## AgGaTeS (Cc, monoclinic), temperature: 300
PBEsol results
κ_lat,c (300 K, BTE, PBEsol): 1.56 W/(m·K)

## Hg2GeSiP4 (I-4), temperature: 300
PBEsol results
κ_lat,c (300 K, BTE, PBEsol): 2.65 W/(m·K)

## CuPdSbS3 (P212121, orthorhombic), temperature: 300
PBEsol results
κ_lat,c (300 K, BTE, PBEsol): 2.19 W/(m·K)

## Sc4Ti3O12 (P-1, triclinic), temperature: 300, grain: 20
PBEsol results
κ_lat,c (300 K, BTE, PBEsol): 3.11 W/(m·K)